Computed values

With BEEF-vdW + harmonic transition-state theory on rescaled rev-vdW-DF2 geometries and vibrations, we obtain for the inward O diffusion step at the Ti$_{5}$Si$_{3}$(0001) surface terminated by Si and Ti (oxygen at 2.1 atoms per nm², moving from its lowest energy minimum at depths up to 2.15 Å to its lowest at depths of 2.15 to 4.3 Å) (remark: not checked against measurements) a log10 of the rate coefficient in 1/s at 200 °C of -14.8, a log10 of the rate coefficient in 1/s at 300 °C of -9.9 and a log10 of the rate coefficient in 1/s at 400 °C of -6.6.

Calculations on the reaction Zn-O + H2 → Zn-H + H-O of one molecule with one Zn-O bond in a-InGaZnO$_{4}$ (for one 1.97 Å Zn–O bond chosen for a low-energy transition state, attacked Zn bonded to 4 O, leaving O bonded to 2 Zn and 2 In at 84°, 113° and 166° to that bond) with transition-state theory on r²SCAN+rVV10 (remark: not checked against measurements; a learned potential made the glass; may be several orders of magnitude too high; the search is unsure in glasses with a metal; reducing the cations instead may be far more favourable; no tunnelling or back reaction) yield a lg k at 25 °C (rate constant k in s⁻¹, reactant molecule already beside the bond) of 1.1 and a log10(r/s⁻¹) for the per-bond rate r at 25 °C and an equilibrium gas pressure of 1 bar of -8.3.

With BEEF-vdW + harmonic transition-state theory on rescaled rev-vdW-DF2 geometries and vibrations, we obtain for outdiffusion of nitrogen at the ScSi(010) surface with Sc termination (c < a < b setting, N overlayer of 10.3 nm⁻² (6/cell), least-bound adatom moving from its lowest-energy site at 2.15–4.3 Å depth to its lowest-energy site at ≤ 2.15 Å, the rest remaining on the surface) (remark: not checked against measurements; a host atom moved far off its site) a log10 of the rate coefficient in 1/s at 200 °C of -0.1, a log10 of the rate coefficient in 1/s at 300 °C of 2.1 and a log10 of the rate coefficient in 1/s at 400 °C of 3.7.

With RPBE + harmonic transition-state theory on rescaled rev-vdW-DF2 geometries and vibrations, we obtain for outdiffusion of oxygen at the PtSi(011) surface with Si termination (lattice parameters ordered b < a < c, 1.3 atoms nm⁻² O, O moving from its lowest-energy site at 0–2.37 Å depth up to its lowest-energy site on the surface) (remark: not checked against measurements; metastable, as a structure with a displaced host atom lies lower; the saddle leads to a state with a displaced host atom) a log10 of the rate coefficient in 1/s at 200 °C of 2.5, a log10 of the rate coefficient in 1/s at 300 °C of 4.3 and a log10 of the rate coefficient in 1/s at 400 °C of 5.6.

With transition-state theory on r²SCAN+rVV10, we obtain for the reaction Zr-O + H2S → Zr-SH + H-O of one molecule with one Zr-O bond in a-ZrO$_{2}$ (one representative bond, d(Zr–O) = 2.18 Å, forming ∠Zr–O–Zr = 102° and 103°, attacked Zr bound to 7 O, leaving O to 3 Zr) (remark: not checked against measurements; a learned potential made the glass; other bonds change too; the search is unsure in glasses with a metal; the attacked bond doesn't fully break; a higher saddle may lie on the way; no tunnelling or back reaction) a lg k at 400 °C (rate constant k in s⁻¹, reactant molecule already beside the bond) of 9.6, a log10(r/s⁻¹) for the per-bond rate r at 400 °C and an equilibrium gas pressure of 1 bar of -26.8, a lg k at 900 °C (rate constant k in s⁻¹, reactant molecule already beside the bond) of 11.1 and a log10(r/s⁻¹) for the per-bond rate r at 900 °C and an equilibrium gas pressure of 1 bar of -13.6.

Calculations on inward diffusion of P at the Si/Ti-terminated C54-TiSi2(131) surface (axes a < b < c, 1.4 P atoms/nm², from its most stable site on the surface to that up to 2.15 Å deep) with rev-vdW-DF2 + harmonic transition-state theory (remark: not checked against measurements; the saddle leads to a state with a displaced host atom) yield a log10 of the rate coefficient in 1/s at 200 °C of -29.1, a log10 of the rate coefficient in 1/s at 300 °C of -21.8 and a log10 of the rate coefficient in 1/s at 400 °C of -16.7.

Calculations on the reaction Si-N + HBr → Si-Br + H-N of one molecule with one Si-N bond in a-Si$_{4}$O$_{5}$N$_{2}$ (breaking one 1.62 Å bond, chosen for its low saddle-point energy, between an attacked Si with 4 N ligands and a leaving N linking 2 Si at an angle of 142°) with transition-state theory on r²SCAN+rVV10 (remark: not checked against measurements; a learned potential made the glass; may be several orders of magnitude too high; the highest of 2 saddles; the attacked bond doesn't fully break; no tunnelling or back reaction) yield a lg k at 25 °C (rate constant k in s⁻¹, reactant molecule already beside the bond) of 8.2 and a log10(r/s⁻¹) for the per-bond rate r at 25 °C and an equilibrium gas pressure of 1 bar of 7.8.

Calculations on the reaction Y-O + NH3 → Y-NH2 + H-O of one molecule with one Y-O bond in a-Y$_{2}$Si$_{2}$O$_{7}$ (at a representative 2.3 Å Y–O bond, with the attacked Y coordinated by 7 O, and the leaving O by 1 Si and 3 Y at 98°, 105° and 129° to that bond) with transition-state theory on r²SCAN+rVV10 (remark: not checked against measurements; a learned potential made the glass; other bonds change too; the search is unsure in glasses with a metal; the attacked bond doesn't fully break; no tunnelling or back reaction) yield a lg k at 400 °C (rate constant k in s⁻¹, reactant molecule already beside the bond) of -5.4, a log10(r/s⁻¹) for the per-bond rate r at 400 °C and an equilibrium gas pressure of 1 bar of -13.3, a lg k at 900 °C (rate constant k in s⁻¹, reactant molecule already beside the bond) of 2.4 and a log10(r/s⁻¹) for the per-bond rate r at 900 °C and an equilibrium gas pressure of 1 bar of -5.4.

With transition-state theory on r²SCAN+rVV10, we obtain for the reaction Si-O + H2 → Si-H + H-O of one molecule with one Si-O bond in a-La$_{2}$Si$_{2}$O$_{7}$ (at one 1.63 Å bond of the attacked SiO4 unit, selected for low transition-state energy, the leaving O bound to 1 Si and 2 La at 99° and 124° from the bond) (remark: not checked against measurements; a learned potential made the glass; other bonds change too; the search is unsure in glasses with a metal; the highest of 2 saddles; includes the molecule's move from another atom, where it may react more easily; rough, as the saddle's unstable mode wasn't resolved; a higher saddle may lie on the way; no tunnelling or back reaction) a lg k at 400 °C (rate constant k in s⁻¹, reactant molecule already beside the bond) of 6.5 and a lg k at 900 °C (rate constant k in s⁻¹, reactant molecule already beside the bond) of 8.9.

With transition-state theory on r²SCAN+rVV10, we obtain for the reaction P-O + HBr → P-Br + H-O of one molecule with one P-O bond in PSG with a cation fraction P/(P + Si) of 1/9 (model Si$_{32}$P$_{4}$O$_{74}$) (one typical site, d(P–O) = 1.56 Å, ∠P–O–Si = 127°, attacked P coordination 4 O, leaving O coordination 1 P + 1 Si) (remark: not checked against measurements; the glass is a bond-switching model; other bonds change too; may be several orders of magnitude too high; the highest of 2 saddles; a higher saddle may lie on the way; no tunnelling or back reaction) a lg k at 25 °C (rate constant k in s⁻¹, reactant molecule already beside the bond) of -32.3 and a log10(r/s⁻¹) for the per-bond rate r at 25 °C and an equilibrium gas pressure of 1 bar of -36.1.

With transition-state theory on r²SCAN+rVV10, we obtain for the reaction Si-O + H2 → Si-H + H-O of one molecule with one Si-O bond in a-Al$_{2}$SiO$_{5}$ (at a representative 1.62 Å Si–O bond, with the attacked Si coordinated by 5 O, and the leaving O by 1 Si and 2 Al at 93° and 132° to that bond) (remark: not checked against measurements; a learned potential made the glass; other bonds change too; the search is unsure in glasses with a metal; rough, as the saddle's unstable mode wasn't resolved; the attacked bond doesn't fully break; no tunnelling or back reaction) a lg k at 400 °C (rate constant k in s⁻¹, reactant molecule already beside the bond) of -7.4, a log10(r/s⁻¹) for the per-bond rate r at 400 °C and an equilibrium gas pressure of 1 bar of -15.0, a lg k at 900 °C (rate constant k in s⁻¹, reactant molecule already beside the bond) of 0.5 and a log10(r/s⁻¹) for the per-bond rate r at 900 °C and an equilibrium gas pressure of 1 bar of -6.0.

With RPBE + harmonic transition-state theory on rescaled rev-vdW-DF2 geometries and vibrations, we obtain for penetration of atomic nitrogen into the aluminum-terminated (110) surface of Al$_{3}$Ta (θ_N = 4.3 nm⁻² (3 atoms/cell), least-bound atom, IS: lowest subsurface minimum at depth ≤ 2.15 Å, FS: lowest minimum at depth 2.15–5 Å, rest of the adlayer still adsorbed) (remark: not checked against measurements) a log10 of the rate coefficient in 1/s at 200 °C of -3.2, a log10 of the rate coefficient in 1/s at 300 °C of -0.4 and a log10 of the rate coefficient in 1/s at 400 °C of 1.6.